We ran PBEsol+DMFT on orthorhombic BaCr3O4 (space group Cmmm) (using the BaMn3O4 cell parameters) and found that its calculated band gap is 2.36 eV.